According to ωB97M-V//ωB97X-D3(BJ), gaseous FeH(CO)4⁻ (anion of: tetracarbonylhydridoiron) has a ground-state multiplicity of 1.

According to ωB97M-V//PBE0-D3(BJ), gaseous MnCp(vtms)(CO)2 (vtms: vinyltrimethylsilane) has a spin multiplicity of the ground state of 1.